Calculated properties

Zr-Pt-Cu compound Zr2Pt9Cu (P4/mmm, #123)
functional: DFT (r2SCAN)
E_form: -0.8 eV per atom

zirconium niobium boride (Zr2NbB6) (P6/mmm, #191)
functional: DFT (r2SCAN)
E_form: -1.0 eV per atom